Calculated properties

r2SCAN meta-GGA gives an O atom (bonded to 1 Ga and 3 Zn; 3.63 Å from the defect) at an O vacancy (charge 0; the missing O was bonded to 1 Ga and 3 Zn; nearest metals Zn at 1.5 Å, Ga at 2.2 Å, Zn at 2.4 Å, Zn at 2.6 Å and Ga at 3.1 Å) in amorphous In-Ga-Zn oxide (In:Ga:Zn = 1:3:6) (remark: such values missed their lab check; a learned potential made the glass; it may ionize in a larger cell) a C_Q(¹⁷O) of 2.33 MHz and an electric-field-gradient (EFG) asymmetry η of 0.59.
r2SCAN meta-GGA predicts that one additional C atom incorporated in an amorphous W<sub>64</sub>B<sub>20</sub>N<sub>16</sub> matrix (in one cell, at the most stable site, with nearby atoms W 2.06, W 2.08, W 2.12, W 2.25, W 2.26 Å away, without zero-point energy) (remark: not checked against measurements; a site's energy may be too low, if the glass itself settled; a most stable site has a host atom moved to another place, and a lower one may have been missed; a learned potential made the glass) has a ΔE<sub>sol</sub> per atom at the most stable site, referenced to diamond of -0.45 eV.
r²SCAN ΔSCF on r²SCAN+rVV10 geometries gives a surface Al atom (bonded to 4 O, and to Cl of the adsorbate; 1.0 Å below the adsorbate-free surface's top heavy atom) beside reacted ZrCl4 (split into Cl3Zr (on Al and O) and Cl (on Al)) on bare non-crystalline Al<sub>2</sub>O<sub>3</sub> (coverage 0.90 per nm²) (remark: its lab check passed, but had no case like this; one small patch, and a learned potential made the glass; its calibration, in a metal, may not carry over; other products may be lower) an Al 2p3/2 core-level binding energy (CLBE, from the surface's pre-adsorption vacuum level, aligned to one measured peak) of 80.36 eV.
r2SCAN meta-GGA predicts that Bi_Si at the perfect screw dislocation in Si (space group No. 227) (Burgers vector 1/2⟨110⟩, line along ⟨110⟩, core structure: glide set, reconstructed with a double period, one defect per 15.4 Å of line) has a nearest-neighbour distance of Bi in the bulk, charge state +1 of 2.62 Å and a q_Löwdin(Bi), bulk, defect charge +1 of 0.31 e.